Q: What does r2SCAN with HSE06 band edges give for a Ga-on-Cd antisite defect in CdGa4P4S (space group R3m, #160) (in the growth limit that most favours this defect) (remark: further charges may be stable)?
A: The charge-state +1 formation energy (EF at the VB maximum) is -0.92 eV and the charge-state -1 formation energy (EF at the VB maximum) is 3.00 eV.